DFT results

crystal  space group  case  method  result  lab value
Ge7Si5  P3m1  -  GFN1-xTB (tight binding)  compression modulus 75 GPa  -
Ag₅Pb₂O₆  P3̄1m  -  LDA  N(E) within ~0.4 eV of EF 0.109 states/eV per atom  -
Ti₃CN₂  I4/mmm  (001)-oriented surface, 19.1 Å film  LDA  workfunction 3.44 eV  -
m-zirconia  -  (010)-oriented surface, 10.5 Å film  PBE  mean nearest-neighbour distance 2.039 Å; height difference between the highest and lowest nuclei in the film 9.449 Å; minimum nearest-neighbour distance 1.920 Å  -
InGa₄As₅  Imm2  (100)-oriented surface, 6.2 Å film  PET-OMat-S (machine-learned potential)  surface energy per unit area 0.54 J/m²  -
body-centered cubic strontium  -  (001)-oriented surface, 7.0 Å film  PBEsol  workfunction 2.58 eV  Sr (Fm-3m): work function 2.76 eV
Ru₂Pt  C2/m  (110)-oriented surface, 7.8 Å film  SevenNet-l3i5 (machine-learned potential)  surface energy per unit area 2.39 J/m²  -
marcasite-type ruthenium diarsenide  -  (100)-oriented surface, 8.2 Å film  r²SCAN  workfunction 4.90 eV  -